## a stack of WS2, MoS2 and WS2 (bottom to top) in AbA BcB CaC stacking, sites lettered from the bottom, anions in capitals, strained to a common lattice
r2SCAN+rVV10 results
remark: not checked against measurements
VBM at Γ relative to the vacuum level above: -5.538 eV
fraction of the VBM state localized on layer 1 from the bottom: 17 %
fraction of the VBM state localized on layer 2 from the bottom: 49 %
fraction of the VBM state localized on layer 3 from the bottom: 34 %
CBM at K vs. vacuum (top surface): -4.420 eV
layer 1 contribution to the CBM (layers counted from the bottom): 0.00 %

## a bilayer of H-WSTe (Te-W-S from the bottom) on WSe2 in AbA BaB stacking, sites lettered from the bottom, anions in capitals, strained to a common lattice
rev-vdW-DF2 results
remark: not checked against measurements
energy of the valence band top measured from the vacuum level above: -6.001 eV
conduction band minimum relative to the top vacuum level: -5.115 eV